Calculated properties

Task: estimate the r²SCAN result for a freestanding sheet of Ga$_6$Te$_3$Se$_2$S.
Answer: highest zone-centre vibration of the computed cell 300.1 cm⁻¹

Task: estimate the SevenNet-l3i5 (machine-learned potential) result for rhombohedral YInAl$_2$O$_6$ (space group R32, #155).
Answer: highest zone-centre vibration of the computed cell 729.0 cm⁻¹

Q: What does PET-MAD-S 1.6 (machine-learned potential) give for monoclinic Tl$_3$NSe$_2$S (space group Cm, #8) (remark: doubtful: it relaxed to a cell whose proportions differ from the given one's by over 8%)?
A: The highest zone-centre vibration of the computed cell is 634.0 cm⁻¹ and the energy of mixing from Tl3NSe3 and Tl3NS3 in the R3m structure is -0.945 meV/atom.

Q: What does MACE-MPA-0 (machine-learned potential) give for YLuTa2O8 (space group P2)?
A: The highest zone-centre vibration of the computed cell is 783.4 cm⁻¹ and the energy of mixing from YTaO4 and LuTaO4 in the P2/c structure is 5.540 meV/atom.

Task: estimate the MACE-MPA-0+D3(BJ) (machine-learned potential) result for Na2TaNbO6 (space group R3m).
Answer: highest zone-centre vibration of the computed cell 952.3 cm⁻¹

Task: estimate the LDA result for orthorhombic ordered GaP$_{0.4}$Sb$_{0.6}$ (space group Imm2, #44).
Answer: highest zone-centre vibration of the computed cell 361.8 cm⁻¹

Task: estimate the rSCAN result for zinc-blende SiGe (space group F-43m).
Answer: highest zone-centre vibration of the computed cell 417.9 cm⁻¹ and energy of mixing from Ge and Si in the Fd-3m structure 23.40 meV/atom

Q: What does r²SCAN give for trigonal Sc$_2$AlGa$_3$As$_6$ (space group P31m, #157)?
A: The highest zone-centre vibration of the computed cell is 340.6 cm⁻¹ and the energy of mixing from AlGaAs2 and ScGaAs2 in the P3m1 structure is 13.45 meV/atom.